Simulation summary

| formula | space group | system | theory | work function [eV] |
|---|---|---|---|---|
| (100)-oriented WCoPt2 surface | I4/mmm | d_slab = 7.5 Å | HSE03 | 5.1 |
| (100)-oriented ZrRu2Si2 surface | I4/mmm | d_slab = 8.1 Å | PBEsol | 4.8 |
| (100)-oriented CrRu2 surface | C2/m | d_slab = 4.6 Å | r²SCAN+rVV10 | 4.4 |
| (100)-oriented Au2In2Bi surface | Cmc2_1 | d_slab = 6.4 Å | PBEsol | 4.2 |
| (110)-oriented Nb4Mn5Al surface | P4/mmm | d_slab = 6.4 Å | PBEsol | 4.6 |
| (010)-oriented PdZn5 surface | Amm2 | d_slab = 5.6 Å | PBEsol | 4.5 |
| (010)-oriented NiCu5Al4 surface | Cm | d_slab = 6.1 Å | HSE06 | 4.6 |
| (100)-oriented TaNiP surface | Pnma | d_slab = 6.0 Å | HISS | 5.2 |